First-principles data

[r2SCAN+U fit to orders] Mn2O3F (space group Amm2), transition: Néel: Weiss temperature θ from a fit to spin-configuration energies = -19 K